Task: estimate the r²SCAN with HSE06 band edges result for interstitial B in RbNa2BO3 (Pmmn) (remark: further charges may be stable).
Answer: no. of unpaired e⁻ (charge +1) 0.00

Q: What does r²SCAN+SOC give for holes in Sr4Cu2O7 (P21/c) (remark: The undoped crystal's own electrons and holes change the coefficient by 10 μV/K or more up to 10¹⁹ per cm³ at 900 K, and the second set's often at heavier doping and lower temperature too. Those values hang on the gap, and on giving electrons and holes the same relaxation time. r2SCAN usually makes a gap too narrow)?
A: The maximum S²σ/τ at 300 K is 7.5 ×10¹⁰ W/(m K² s), the maximum S²σ/τ at 600 K is 11 ×10¹⁰ W/(m K² s) and the maximum S²σ/τ at 900 K is 13 ×10¹⁰ W/(m K² s).

Q: What does r²SCAN give for CsNa2Be6(BO3)5 (C2) (evaluated at temperature T = 300 K)?
A: The four-phonon scattering as a percentage of all scattering of heat-carrying phonons is 11 and the percentage of κ_lat carried by phonon coherences is 37.

Task: estimate the r²SCAN+SOC result for Ti2MnCo3 (P-3m1).
Answer: magnetic anisotropy energy density -0.074 MJ/m³ and anisotropy energy E_ani -0.0088 meV per magnetic atom

Q: What does r²SCAN give for Ag3IrF7 (Cm)?
A: The electric field gradient Vzz at Ir is -38.3 ×10²¹ V/m², the EFG asymmetry (Ir) is 0.16, the abs(CQ) for Ir is 755 MHz and the maximum iridium nuclear quadrupole resonance (NQR) frequency is 379 MHz.

Q: What does r²SCAN+rVV10 give for Cs2AuNbS4 (Fddd)?
A: The electric field gradient Vzz at Au is -14.2 ×10²¹ V/m² and the EFG asymmetry (Au) is 0.17.

Task: estimate the r²SCAN+rVV10 result for the 197Au Mössbauer spectrum of K2AuBi (Cmcm).
Answer: electric quadrupole splitting at the gold nucleus -4.51 mm/s, electric field gradient Vzz at Au -42.5 ×10²¹ V/m² and EFG asymmetry (Au) 0.04

Task: estimate the HSE06 result for an Y_Ge-Y_Ge pair in hexagonal germanium oxide (remark: Y_Ge–Y_Ge(-2) is lower with its parts further apart; Y_Ge–Y_Ge(-2) may not be converged).
Answer: metastable ε(-1/-2) − Ev 3.14 eV and metastable Ec − ε(-1/-2) 2.41 eV

Task: estimate the r²SCAN result for Rb6Au3O (R-3).
Answer: electric field gradient Vzz at Au -2.78 ×10²¹ V/m², EFG asymmetry (Au) 0.40, abs(CQ) for Au 36.7 MHz and maximum gold nuclear quadrupole resonance (NQR) frequency 18.9 MHz

Task: estimate the HSE06+SOC result for NiHf2S4 (Cm).
Answer: σ/τ (undoped, best-conducting axis, 600 K) 0.0022 ×10¹⁸ per Ω m s, σ/τ (undoped, best-conducting axis, 900 K) 0.065 ×10¹⁸ per Ω m s, electrical conductivity divided by relaxation time (undoped, second-best conducting axis, 600 K) 0.0015 ×10¹⁸ per Ω m s, electrical conductivity divided by relaxation time (undoped, second-best conducting axis, 900 K) 0.049 ×10¹⁸ per Ω m s, σ/τ (no doping, third principal direction, T = 600 K) 0.0014 ×10¹⁸ per Ω m s and σ/τ (no doping, third principal direction, T = 900 K) 0.047 ×10¹⁸ per Ω m s

Task: estimate the r²SCAN result for CaIrGe2Si (I4mm).
Answer: abs(CQ) for Ir 66.0 MHz and maximum iridium nuclear quadrupole resonance (NQR) frequency 33.0 MHz

Q: What does r²SCAN+SOC give for VRh4Zn3 (Pmmm)?
A: The magnetic anisotropy energy density is 0.0001 MJ/m³ and the anisotropy energy E_ani is 0.0001 meV per magnetic atom.

Q: What does r²SCAN with HSE06 band edges give for the point defect Bi_i in Bi2O2(SO4) (C2/c)?
A: The E_ZPL (electron capture, initial charge +2) is 2.32 eV, the Franck-Condon shift dFC for capture of an electron by a center of charge +2 is 0.77 eV, the mean energy of the phonons coupled to electron capture by a center of charge +2 is 52 meV, the emission peak energy for radiative electron capture in charge state +2 is 1.55 eV and the 300 K emission peak width (FWHM) for capture of a CBM electron by the +2 charge state is 0.54 eV.

Task: estimate the r²SCAN result for Ca2ZnOsO6 (P21/c).
Answer: electric field gradient Vzz at Os -13.4 ×10²¹ V/m², EFG asymmetry (Os) 0.54, abs(CQ) for Os 278 MHz and maximum osmium nuclear quadrupole resonance (NQR) frequency 146 MHz

Q: What does r²SCAN with HSE06 band edges give for Nb on W's site in Sr2CaWO6 (I4/m) (in the growth that favours it most) (remark: The perfect crystal gains by a distortion that a defect or a carrier set off in another calculation, so it is probably unstable at 0 K, and these numbers are for the undistorted form)?
A: The formation energy (charge 0, Fermi level at VBM) is 1.13 eV and the formation energy (charge -1, Fermi level at VBM) is 2.57 eV.

Task: estimate the r²SCAN+SOC result for CoTi6N4 (Cmcm).
Answer: cobalt orbital moment m_orb for S ∥ a 0.024 μ_B and orbital moment μL of Co for spins parallel to the c axis 0.026 μ_B

Task: estimate the r²SCAN result for the 193Ir Mössbauer effect in LaIrPdGa2 (P4/nmm).
Answer: electric quadrupole splitting at the iridium nucleus -1.24 mm/s, electric field gradient Vzz at Ir -8.02 ×10²¹ V/m² and EFG asymmetry (Ir) 0.00

Q: What does r²SCAN give for Ta2Au (Fmmm)?
A: The abs(CQ) for Au is 353 MHz and the maximum gold nuclear quadrupole resonance (NQR) frequency is 182 MHz.

Q: What does r²SCAN give for Co4RhAl5 (P4/mmm)?
A: The paramagnetic Curie temperature θp is -46 K.

Task: estimate the r²SCAN result for Ba3SrN2F2 (Cm).
Answer: root-mean-square displacement of Ba along one axis at 298 K 0.104 Å, root-mean-square displacement of Sr along one axis at 298 K 0.098 Å, root-mean-square displacement of N along one axis at 298 K 0.118 Å and root-mean-square displacement of F along one axis at 298 K 0.146 Å

Q: What does r²SCAN with HSE06 band edges give for Al on Ge's site in Ag2GeO3 (P212121) (in equilibrium with the phases into which the crystal would decompose) (remark: further charges may be stable)?
A: The energy of defect formation with the Fermi level at the gap centre is 1.02 eV.

Task: estimate the r²SCAN result for CaAu2Ga5 (Immm).
Answer: abs(CQ) for Au 133 MHz and maximum gold nuclear quadrupole resonance (NQR) frequency 71.0 MHz

Q: What does r²SCAN with HSE06 band edges give for Pb on Ga's site in ZnInGaO4 (R3m) (in the growth that favours it most) (remark: further charges may be stable)?
A: The formation energy (charge +1, Fermi level at VBM) is -0.61 eV.

Task: estimate the r²SCAN+rVV10 with HSE06 band edges result for P63/mmc BaNiO3(11-20) on Pm-3m CsHgF3(110) (remark: this method missed its lab check).
Answer: valence band offset ΔEv (positive if lower in the substrate) 0.15 eV

Q: What does r²SCAN+SOC give for ZrNi2P2 (P-3m1)?
A: The magnetic anisotropy energy density is -0.068 MJ/m³ and the anisotropy energy E_ani is -0.015 meV per magnetic atom.

Task: estimate the r²SCAN result for a WZr gate electrode on amorphous SiO2 (remark: a learned potential made the glass; the effective work function missed its lab check).
Answer: unrelaxed Wad 2.548 J m⁻²

Q: What does r²SCAN give for TiAgAuIn (I-4m2)?
A: The electric field gradient Vzz at Au is -1.50 ×10²¹ V/m², the EFG asymmetry (Au) is 0.00, the abs(CQ) for Au is 19.9 MHz and the maximum gold nuclear quadrupole resonance (NQR) frequency is 9.94 MHz.

Q: What does r²SCAN+U give for Ba3NiO4 (R-3)?
A: The energy above the hull (EAH) is 30 meV atom⁻¹ and the mass per unit volume is 5.99 g/cm³.

Q: What does r²SCAN give for Sm5Ir2 (C2/c)?
A: The energy above the hull (EAH) is 0.0 meV atom⁻¹ and the formation energy E_f calculated with spin–orbit coupling (SOC) is -0.641 eV atom⁻¹.

Task: estimate the r²SCAN with HSE06 band edges result for the point defect Sb_Ge in BaGeSi3O9 (P-6c2) (in the growth environment that most promotes this defect).
Answer: energy of defect formation with the Fermi level at the gap centre 0.01 eV

Q: What does HSE06 give for the point defect O_F in Ca7NbSi4O17F (Pc)?
A: The ε(+1/0) − Ev is 1.32 eV, the Ec − ε(+1/0) is 4.26 eV, the ε(0/-1) − Ev is 1.73 eV and the Ec − ε(0/-1) is 3.86 eV.

Task: estimate the r²SCAN result for Ca2Ag5Au4 (Fmmm).
Answer: abs(CQ) for Au 259 MHz and maximum gold nuclear quadrupole resonance (NQR) frequency 130 MHz